Relaxed structures from a DFT study of the reaction SiHI2* → SiI2* + H* on Si-terminated Mo3Si(110) precovered with 14.8 F per nm²

They can include metastable forms and reference structures, such as a clean host or a free molecule. Learned potentials proposed many of the starting structures, and made any amorphous part.

A slab (F20Mo48Si24), relaxed in rev-vdW-DF2 with the first 32 atoms held:
92
Lattice="11.9807 0 0 -3.9936 11.2955 0 0 0 25" pbc="T T F"
Si 5.99 0 6
Si 9.984 1.412 6
Si 1.997 2.824 6
Si 5.99 4.236 6
Si -1.997 5.648 6
Si 1.997 7.06 6
Si 5.99 8.472 6
Si -1.997 9.884 6
Mo 0.499 0.706 6.865
Mo 3.494 0.706 6.865
Mo -0.499 3.53 6.865
Mo 8.486 3.53 6.865
Mo 4.493 6.354 6.865
Mo 7.488 6.354 6.865
Mo 0.499 9.178 6.865
Mo 3.494 9.178 6.865
Mo 7.987 0.706 7.729
Mo 5.99 2.118 7.729
Mo 3.994 3.53 7.729
Mo 1.997 4.942 7.729
Mo 0 6.354 7.729
Mo -1.997 7.766 7.729
Mo 7.987 9.178 7.729
Mo 5.99 10.589 7.729
Mo 1.498 2.118 8.594
Mo 10.483 2.118 8.594
Mo 6.489 4.942 8.594
Mo 9.485 4.942 8.594
Mo 2.496 7.766 8.594
Mo 5.491 7.766 8.594
Mo -1.498 10.589 8.594
Mo 1.498 10.589 8.594
Si 11.973 -0.001 9.412
Si 3.993 1.409 9.438
Si 8.013 2.813 9.411
Si -0.03 4.247 9.427
Si 3.981 5.655 9.417
Si 7.992 7.06 9.425
Si -0.013 8.47 9.44
Si 4 9.901 9.415
Mo 5.46 3.476 10.286
Mo 2.559 3.575 10.28
Mo 9.466 0.634 10.37
Mo 6.536 0.76 10.401
Mo 1.415 6.266 10.424
Mo -1.482 6.439 10.392
Mo -2.52 9.158 10.379
Mo 6.505 9.204 10.374
Mo 1.999 9.153 11.041
Mo 2.036 0.678 11.146
Mo 0.027 2.144 11.082
Mo 7.952 4.938 11.103
Mo 3.946 7.762 11.058
Mo 0.086 10.613 11.149
Mo 5.931 6.349 11.156
Mo 9.971 3.523 11.273
Mo 7.601 10.677 11.937
Mo 4.485 2.12 12.037
Mo 7.533 2.343 11.966
Mo 0.458 4.643 12.025
Mo 3.614 4.947 12.019
Mo 8.317 7.727 11.953
Mo 4.468 10.478 12.009
Mo -0.551 7.898 12.069
Si 2.126 2.838 12.669
Si 2.132 7.054 12.737
Si 5.93 4.22 12.825
F 11.406 1.321 13.11
F 8.473 5.817 13.113
Si 5.78 7.528 13.406
Si -1.969 10.786 13.375
Si 1.32 10.879 13.371
Si 9.711 1.892 13.55
Si 10.137 5.091 13.533
F 5.059 9.011 13.713
F -1.468 9.227 13.742
F 2.969 10.767 13.677
F 9.439 0.212 13.762
F -1.465 6.749 13.767
F 0.987 7.607 13.826
F 2.896 6.12 13.928
F 7.334 8.047 13.905
F -3.56 10.417 13.943
F 5.154 1.157 13.968
F 8.015 2.106 14.026
F -0.164 4.798 14.047
F 6.341 4.376 14.382
F 2.503 0.284 14.682
F 0.856 10.096 14.686
F 5.337 6.809 14.755
F 10.28 2.272 14.991
F 9.531 4.732 14.963
